Q: What does r²SCAN give for intermetallic Sr₂RuGa (No. 160) ((0001)-plane biaxial strain: +0.75%)?
A: The calculated band gap is 0.0 eV.

Q: What does HSE06 give for intermetallic LaHf₂Ga₂ (No. 139)?
A: The calculated band gap is 0.0 eV.

Task: estimate the r²SCAN+rVV10 result for TiMnCoGe (F-43m).
Answer: calculated band gap 0.3 eV

Task: estimate the HSE06 result for TaNbMoSi₆ (tantalum niobium molybdenum silicide) (No. 3).
Answer: calculated band gap 0.0 eV

Q: What does PBEsol give for Sr₂AlTaO₆ (strontium aluminum tantalum oxide) (No. 12)?
A: The calculated band gap is 3.7 eV.

Q: What does HISS give for In₂AsN (No. 123)?
A: The calculated band gap is 0.0 eV.

Q: What does LDA give for ScGa₂N₃ (scandium gallium nitride) (No. 36)?
A: The calculated band gap is 2.5 eV.

Task: estimate the HSE06 result for InAl₃P₃Sb (No. 25).
Answer: calculated band gap 1.4 eV